Calculated properties

Formula & Symmetry & Theory & Maximum local spin moment [μB] & Median optical transition energy E_med [eV] \\
\hline
Cu1 N2 O8 Sr2 & C2/m, monoclinic & HSE06 hybrid DFT & 0.675 & 12.44 \\